First-principles data

Q: What does DFT (r2SCAN) give for monoclinic Sr₂ScSbO₆ (temperature: 600 K)?
A: The phonon frequency at 50% of cumulative κ_lat (grain size 100 nm) is 81 cm⁻¹ and the phonon frequency at 90% of cumulative κ_lat (grain size 100 nm) is 378 cm⁻¹.

Task: estimate the DFT (r2SCAN) result for LaTiAsO2 in Cmcm (at 600 K).
Answer: phonon frequency at 50% of cumulative κ_lat (grain size 100 nm) 89 cm⁻¹ and phonon frequency at 90% of cumulative κ_lat (grain size 100 nm) 251 cm⁻¹

Q: What does DFT (r2SCAN) give for monoclinic Zn₂As₂O₇ (zinc pyroarsenate) in C2/c (temperature: 300 K)?
A: The phonon frequency at 50% of cumulative κ_lat (grain size 100 nm) is 59 cm⁻¹ and the phonon frequency at 90% of cumulative κ_lat (grain size 100 nm) is 217 cm⁻¹.

Task: estimate the DFT (r2SCAN) result for tetragonal Ti₂FePtSb₂ in I4̄2d (temperature: 600 K).
Answer: phonon frequency at 50% of cumulative κ_lat (grain size 100 nm) 68 cm⁻¹ and phonon frequency at 90% of cumulative κ_lat (grain size 100 nm) 173 cm⁻¹

Q: What does r2SCAN+rVV10 give for orthorhombic Ba₄TeSe₃ in Pmmm (temperature: 600 K)?
A: The phonon frequency at 50% of cumulative κ_lat (grain size 100 nm) is 51 cm⁻¹ and the phonon frequency at 90% of cumulative κ_lat (grain size 100 nm) is 88 cm⁻¹.

Q: What does DFT (r2SCAN) give for monoclinic BaP₂O₆ (barium metaphosphate) in P2₁/c (temperature: 300 K)?
A: The phonon frequency at 50% of cumulative κ_lat (grain size 100 nm) is 64 cm⁻¹ and the phonon frequency at 90% of cumulative κ_lat (grain size 100 nm) is 508 cm⁻¹.

Task: estimate the DFT (r2SCAN) result for YPO4 in P21/c (at 300 K).
Answer: phonon frequency at 50% of cumulative κ_lat (grain size 100 nm) 85 cm⁻¹ and phonon frequency at 90% of cumulative κ_lat (grain size 100 nm) 268 cm⁻¹

Q: What does r2SCAN+U give for σ-nickel pyrophosphate (temperature: 300 K)?
A: The phonon frequency at 50% of cumulative κ_lat (grain size 100 nm) is 82 cm⁻¹ and the phonon frequency at 90% of cumulative κ_lat (grain size 100 nm) is 237 cm⁻¹.

Task: estimate the DFT (r2SCAN) result for monoclinic TlCuPO₄ in C2/c (temperature: 300 K).
Answer: phonon frequency at 50% of cumulative κ_lat (grain size 100 nm) 81 cm⁻¹ and phonon frequency at 90% of cumulative κ_lat (grain size 100 nm) 325 cm⁻¹

Task: estimate the r2SCAN+rVV10 result for triclinic TeSe in P1 (temperature: 600 K).
Answer: phonon frequency at 50% of cumulative κ_lat (grain size 100 nm) 33 cm⁻¹ and phonon frequency at 90% of cumulative κ_lat (grain size 100 nm) 56 cm⁻¹

Task: estimate the DFT (r2SCAN) result for hexagonal Pt₃CrO₈ in P6₃mc (temperature: 600 K).
Answer: phonon frequency at 50% of cumulative κ_lat (grain size 100 nm) 88 cm⁻¹ and phonon frequency at 90% of cumulative κ_lat (grain size 100 nm) 200 cm⁻¹

Task: estimate the r2SCAN+U result for tetragonal Ba₂CoNbO₆ in I4/mmm (temperature: 300 K).
Answer: phonon frequency at 50% of cumulative κ_lat (grain size 100 nm) 126 cm⁻¹ and phonon frequency at 90% of cumulative κ_lat (grain size 100 nm) 282 cm⁻¹

Q: What does DFT (r2SCAN) give for trigonal Ga₂Al₄O₉ in P3̄c1 (temperature: 300 K)?
A: The phonon frequency at 50% of cumulative κ_lat (grain size 100 nm) is 122 cm⁻¹ and the phonon frequency at 90% of cumulative κ_lat (grain size 100 nm) is 334 cm⁻¹.

Q: What does r2SCAN+rVV10 give for hexagonal Ba₃As₂P in P6̄2m (temperature: 300 K)?
A: The phonon frequency at 50% of cumulative κ_lat (grain size 100 nm) is 49 cm⁻¹ and the phonon frequency at 90% of cumulative κ_lat (grain size 100 nm) is 97 cm⁻¹.

Task: estimate the DFT (r2SCAN) result for SrMg2Ga2N4 in Cm (at 300 K).
Answer: phonon frequency at 50% of cumulative κ_lat (grain size 100 nm) 106 cm⁻¹ and phonon frequency at 90% of cumulative κ_lat (grain size 100 nm) 307 cm⁻¹

Q: What does DFT (r2SCAN) give for monoclinic Cu₂SiSe₃ in Cc (temperature: 300 K)?
A: The phonon frequency at 50% of cumulative κ_lat (grain size 100 nm) is 37 cm⁻¹ and the phonon frequency at 90% of cumulative κ_lat (grain size 100 nm) is 99 cm⁻¹.

Task: estimate the DFT (r2SCAN) result for cubic AgCr₄SnSe₈ in F4̄3m (temperature: 300 K).
Answer: phonon frequency at 50% of cumulative κ_lat (grain size 100 nm) 45 cm⁻¹ and phonon frequency at 90% of cumulative κ_lat (grain size 100 nm) 119 cm⁻¹

Q: What does DFT (r2SCAN) give for ZnRh2Se4 in Fd-3m (at 600 K)?
A: The phonon frequency at 50% of cumulative κ_lat (grain size 100 nm) is 59 cm⁻¹ and the phonon frequency at 90% of cumulative κ_lat (grain size 100 nm) is 150 cm⁻¹.

Task: estimate the r2SCAN+U result for cubic Ba₂BiFeO₆ in Fm3̄m (temperature: 600 K).
Answer: phonon frequency at 50% of cumulative κ_lat (grain size 100 nm) 85 cm⁻¹ and phonon frequency at 90% of cumulative κ_lat (grain size 100 nm) 300 cm⁻¹

Q: What does DFT (r2SCAN) give for trigonal MgAl₂O₄ (magnesium aluminate) in P3m1 (temperature: 300 K)?
A: The phonon frequency at 50% of cumulative κ_lat (grain size 100 nm) is 142 cm⁻¹ and the phonon frequency at 90% of cumulative κ_lat (grain size 100 nm) is 278 cm⁻¹.

Task: estimate the DFT (r2SCAN) result for tetragonal Sr₂NiN₂ in I4/mmm (temperature: 300 K).
Answer: phonon frequency at 50% of cumulative κ_lat (grain size 100 nm) 98 cm⁻¹ and phonon frequency at 90% of cumulative κ_lat (grain size 100 nm) 160 cm⁻¹

Q: What does r2SCAN+rVV10 give for trigonal BaMg₂BiSb in P3m1 (temperature: 600 K)?
A: The phonon frequency at 50% of cumulative κ_lat (grain size 100 nm) is 49 cm⁻¹ and the phonon frequency at 90% of cumulative κ_lat (grain size 100 nm) is 83 cm⁻¹.

Q: What does r2SCAN+rVV10 give for monoclinic Sr₄AsPBr₂ in P2/m (temperature: 300 K)?
A: The phonon frequency at 50% of cumulative κ_lat (grain size 100 nm) is 56 cm⁻¹ and the phonon frequency at 90% of cumulative κ_lat (grain size 100 nm) is 128 cm⁻¹.

Q: What does r2SCAN+rVV10 give for triclinic GeTeSe in P1 (temperature: 300 K)?
A: The phonon frequency at 50% of cumulative κ_lat (grain size 100 nm) is 47 cm⁻¹ and the phonon frequency at 90% of cumulative κ_lat (grain size 100 nm) is 87 cm⁻¹.